Calculated properties

Q: What does rev-vdW-DF2 give for an ordered monolayer of the phosphonic acid C8H19O3P (R-PO(OH)2 → RPO3* + H2, R = octyl) on bare Ag(111) (remark: not checked against measurements; a small difference, which magnifies errors)?
A: The reaction energy per additional molecule as coverage goes from 3.47 to 3.97 nm⁻² (negative if favourable) is 1.0 eV and the reaction energy per additional molecule as coverage goes from 3.97 to 4.63 nm⁻² (negative if favourable) is 0.6 eV.

Q: What does r2SCAN+rVV10 on rev-vdW-DF2 geometries give for an ordered monolayer of the thiol C12H26S (R-SH → RS* + ½ H2, R = dodecyl) on (0001) face of bare rhenium (remark: not checked against measurements; a small difference, which magnifies errors)?
A: The reaction energy per additional molecule as coverage goes from 3.81 to 4.36 nm⁻² (negative if favourable) is -2.6 eV and the reaction energy per additional molecule as coverage goes from 4.36 to 5.08 nm⁻² (negative if favourable) is -1.4 eV.

Q: What does BEEF-vdW on rev-vdW-DF2 geometries give for an ordered monolayer of the phosphonic acid C2H7O3P (R-PO(OH)2 → RPO3H* + ½ H2, R = ethyl) on (111) face of bare gold (remark: not checked against measurements; without the herringbone reconstruction; a small difference, which magnifies errors)?
A: The reaction energy per additional molecule as coverage goes from 3.43 to 3.92 nm⁻² (negative if favourable) is 0.2 eV and the reaction energy per additional molecule as coverage goes from 3.92 to 4.58 nm⁻² (negative if favourable) is 0.0 eV.

Task: estimate the BEEF-vdW on rev-vdW-DF2 geometries result for an ordered monolayer of the amine C4H11N (R-NH2 → RNH2*, R = butyl) on unmodified AlN (10-10) surface (remark: not checked against measurements; a small difference, which magnifies errors; at one density or more, protons moved, so the layer isn't quite the equation's product).
Answer: reaction energy per additional molecule as coverage goes from 2.59 to 3.24 nm⁻² (negative if favourable) -2.4 eV and reaction energy per additional molecule as coverage goes from 3.24 to 4.32 nm⁻² (negative if favourable) -2.3 eV

Task: estimate the optB88-vdW on rev-vdW-DF2 geometries result for an ordered monolayer of the phosphonic acid C4H11O3P (R-PO(OH)2 → RPO3H* + ½ H2, R = butyl) on unmodified TiC (100) surface (remark: not checked against measurements; a small difference, which magnifies errors).
Answer: reaction energy per additional molecule as coverage goes from 3.06 to 3.57 nm⁻² (negative if favourable) -2.6 eV and reaction energy per additional molecule as coverage goes from 3.57 to 4.29 nm⁻² (negative if favourable) -2.3 eV

Q: What does BEEF-vdW on rev-vdW-DF2 geometries give for an ordered monolayer of the phosphonic acid C12H27O3P (R-PO(OH)2 → RPO3H* + H*, R = dodecyl, H* on a surface anion) on bare tetragonal SrTiO3(001), TiO2-ended (remark: not checked against measurements; a small difference, which magnifies errors)?
A: The reaction energy per additional molecule as coverage goes from 2.20 to 3.30 nm⁻² (negative if favourable) is -3.7 eV.

Task: estimate the rev-vdW-DF2 result for an ordered monolayer of the phosphonic acid C11H25O3P (R-PO(OH)2 → RPO3H* + H*, R = undecyl, H* on a surface anion) on unmodified GaN (10-10) surface (remark: not checked against measurements; a small difference, which magnifies errors; at one density or more, protons moved, so the layer isn't quite the equation's product).
Answer: reaction energy per additional molecule as coverage goes from 2.43 to 3.04 nm⁻² (negative if favourable) -6.3 eV and reaction energy per additional molecule as coverage goes from 3.04 to 4.06 nm⁻² (negative if favourable) -2.6 eV

Task: estimate the BEEF-vdW on rev-vdW-DF2 geometries result for an ordered monolayer of the alcohol C4H10O (R-OH → RO* + H*, R = butyl, H* on a surface anion) on bare (010) facet of the β polymorph of Ga2O3 (remark: not checked against measurements; the uncoated surface has a lower, rebuilt form; a small difference, which magnifies errors; at one density or more, includes a rearrangement of the surface).
Answer: reaction energy per additional molecule as coverage goes from 1.46 to 2.91 nm⁻² (negative if favourable) -1.1 eV and reaction energy per additional molecule as coverage goes from 2.91 to 4.37 nm⁻² (negative if favourable) -1.2 eV

Q: What does rev-vdW-DF2 give for an ordered monolayer of the phosphonic acid C6H6F9O3P (R-PO(OH)2 → RPO3H* + H*, R = 1H,1H,2H,2H-perfluorohexyl, H* on a surface anion) on clean monoclinic HfO2(001) (remark: not checked against measurements; the surface may rebuild to a lower form; a small difference, which magnifies errors; at one density or more, protons moved, so the layer isn't quite the equation's product; at one density or more, includes a rearrangement of the surface)?
A: The reaction energy per additional molecule as coverage goes from 1.90 to 2.53 nm⁻² (negative if favourable) is -2.8 eV and the reaction energy per additional molecule as coverage goes from 2.53 to 3.79 nm⁻² (negative if favourable) is -3.2 eV.

Task: estimate the BEEF-vdW on rev-vdW-DF2 geometries result for an ordered monolayer of the thiol C8H18S (R-SH → RS* + ½ H2, R = octyl) on unmodified RuAl (110) surface (remark: not checked against measurements; r2SCAN+rVV10's magnetism here may be an artefact; a small difference, which magnifies errors).
Answer: reaction energy per additional molecule as coverage goes from 3.19 to 3.99 nm⁻² (negative if favourable) -2.5 eV and reaction energy per additional molecule as coverage goes from 3.99 to 5.32 nm⁻² (negative if favourable) -1.4 eV

Task: estimate the rev-vdW-DF2 result for an ordered monolayer of the alcohol C12H26O (R-OH → RO* + ½ H2, R = dodecyl) on (110) face of bare tantalum (remark: not checked against measurements; a small difference, which magnifies errors).
Answer: reaction energy per additional molecule as coverage goes from 3.72 to 4.35 nm⁻² (negative if favourable) -2.9 eV and reaction energy per additional molecule as coverage goes from 4.35 to 5.21 nm⁻² (negative if favourable) -2.6 eV

Q: What does rev-vdW-DF2 give for an ordered monolayer of the sulfonic acid C6H6O3S (R-SO3H → RSO3* + H*, R = phenyl, H* on a surface anion) on unmodified RuO2 (110) surface (remark: not checked against measurements; r2SCAN+rVV10's magnetism here may be an artefact; a small difference, which magnifies errors; at one density or more, not every molecule is bonded to the surface; at one density or more, without spin, though the layer may be magnetic)?
A: The reaction energy per additional molecule as coverage goes from 3.40 to 5.10 nm⁻² (negative if favourable) is 0.4 eV.